ligand-exchange pathway from MoOF<sub>4</sub> + SiCl<sub>4</sub> to MoOClF<sub>3</sub> + SiCl<sub>3</sub>F in the gas phase
functional: PBE0-D3(BJ)//ωB97X-D3(BJ)
remark: not checked against measurements; part of the path wasn't followed, so the barrier may be higher
transition-state enthalpy at 298 K (relative to the separated reactants, singlet path): 74.4 kJ/mol

W(NH<sub>2</sub>)<sub>2</sub>Cl<sub>4</sub> + NH<sub>3</sub> → W(NH<sub>2</sub>)<sub>3</sub>Cl<sub>3</sub> + HCl (gas-phase protonolysis)
functional: PW6B95-D3(BJ)//ωB97X-D3(BJ)
remark: the same calculation in ωB97M-V missed its lab check on activation energies
transition-state enthalpy at 298 K (relative to the separated reactants, singlet path, step 1 of 2): 27.0 kJ/mol